DFT results

anticotunnite lithia, uniaxial strain ε = +0.8% along [100] | PBEsol | lowest optical phonon frequency at Γ (imaginary shown as negative): 164.3 cm-1